DFT results

Ca1 Sr2 Zn3 (P4/mmm) | SevenNet-0 (machine-learned potential) | polycrystalline shear modulus in the Voigt-Reuss-Hill approximation: 13.29 GPa | Young's modulus E in the Hill approximation: 33.97 GPa | elastic stiffness c11: 42.31 GPa | elastic stiffness c12: 14.46 GPa | elastic stiffness c13: 18.10 GPa | elastic stiffness c33: 43.71 GPa
magnesium germanium arsenide (I-42d) | DFT-PBEsol | polycrystalline shear modulus in the Voigt-Reuss-Hill approximation: 24.84 GPa | Young's modulus E in the Hill approximation: 65.09 GPa | elastic stiffness c11: 85.74 GPa | elastic stiffness c12: 43.83 GPa | elastic stiffness c13: 47.70 GPa | elastic stiffness c33: 67.44 GPa
ordered Hf0.5Zr1.5Zn (P4mm) | PET-OMat-S (machine-learned potential) | polycrystalline shear modulus in the Voigt-Reuss-Hill approximation: 39.40 GPa | Young's modulus E in the Hill approximation: 103.8 GPa | elastic stiffness c11: 141.0 GPa | elastic stiffness c12: 57.30 GPa | elastic stiffness c13: 83.15 GPa | elastic stiffness c33: 122.9 GPa
ordered K0.5Na0.5CaBr3 (R3) | MACE-MPA-0+D3(BJ) (machine-learned potential) | polycrystalline shear modulus in the Voigt-Reuss-Hill approximation: 8.48 GPa | Young's modulus E in the Hill approximation: 22.53 GPa | elastic stiffness c11: 33.58 GPa | elastic stiffness c12: 17.77 GPa | elastic stiffness c13: 16.77 GPa | elastic stiffness c33: 27.88 GPa
CdMg3TeSSe2 (Amm2) | SevenNet-0 (machine-learned potential) | polycrystalline shear modulus in the Voigt-Reuss-Hill approximation: 16.16 GPa | Young's modulus E in the Hill approximation: 43.03 GPa | Voigt-Reuss-Hill Poisson ratio ν_VRH: 0.331 | longitudinal wave velocity of the polycrystalline aggregate: 4.156 km/s | transverse wave speed cT in a polycrystalline solid: 2.088 km/s | θD from the mean sound velocity: 229.2 K
ordered Ba2MgSb1.5As0.5 (Cm) | PET-MAD-S 1.6 (machine-learned potential) | polycrystalline shear modulus in the Voigt-Reuss-Hill approximation: 21.34 GPa | Young's modulus E in the Hill approximation: 52.66 GPa | Voigt-Reuss-Hill Poisson ratio ν_VRH: 0.234 | longitudinal wave velocity of the polycrystalline aggregate: 3.638 km/s | transverse wave speed cT in a polycrystalline solid: 2.143 km/s | θD from the mean sound velocity: 212.0 K
C1 Si1 Zr2 (Pmc2_1) | PET-MAD-S 1.6 (machine-learned potential) | polycrystalline shear modulus in the Voigt-Reuss-Hill approximation: 114.0 GPa | Young's modulus E in the Hill approximation: 280.2 GPa | Voigt-Reuss-Hill Poisson ratio ν_VRH: 0.229 | longitudinal wave velocity of the polycrystalline aggregate: 7.182 km/s | transverse wave speed cT in a polycrystalline solid: 4.258 km/s | θD from the mean sound velocity: 573.2 K
Au1 Cu1 In2 Te4 (I-4) | BEEF-vdW | polycrystalline shear modulus in the Voigt-Reuss-Hill approximation: 15.13 GPa | Young's modulus E in the Hill approximation: 40.07 GPa | elastic stiffness c11: 50.22 GPa | elastic stiffness c12: 31.89 GPa | elastic stiffness c13: 31.84 GPa | elastic stiffness c33: 50.37 GPa
Ni4Al3In5 (P-43m) | MACE-MPA-0 (machine-learned potential) | polycrystalline shear modulus in the Voigt-Reuss-Hill approximation: 33.51 GPa | Young's modulus E in the Hill approximation: 88.20 GPa | highest Gamma-point phonon wavenumber of the calculated cell: 219.6 cm-1 | formation energy referenced to the Fm-3m phases of NiIn2 and NiAl2: 66.78 meV atom⁻¹ | Voigt-Reuss-Hill Poisson ratio ν_VRH: 0.316 | longitudinal wave velocity of the polycrystalline aggregate: 4.311 km/s
ordered GeS1.75Te0.25 (R3m) | DFT-HSE06 | polycrystalline shear modulus in the Voigt-Reuss-Hill approximation: 29.31 GPa | Young's modulus E in the Hill approximation: 74.68 GPa | elastic stiffness c11: 96.67 GPa | elastic stiffness c12: 33.73 GPa | elastic stiffness c13: 28.44 GPa | elastic stiffness c33: 123.3 GPa
Cs1 Rb1 Te1 (P4/nmm) | PBEsol+D3(BJ)-ATM | polycrystalline shear modulus in the Voigt-Reuss-Hill approximation: 4.57 GPa | Young's modulus E in the Hill approximation: 12.36 GPa | elastic stiffness c11: 19.92 GPa | elastic stiffness c12: 11.28 GPa | elastic stiffness c13: 10.58 GPa
ordered In0.5Ga0.5Sb (P3m1) | PET-OMAD-S (machine-learned potential) | polycrystalline shear modulus in the Voigt-Reuss-Hill approximation: 21.16 GPa | Young's modulus E in the Hill approximation: 54.66 GPa | elastic stiffness c11: 71.48 GPa | elastic stiffness c12: 31.98 GPa | elastic stiffness c13: 24.29 GPa | elastic stiffness c33: 89.88 GPa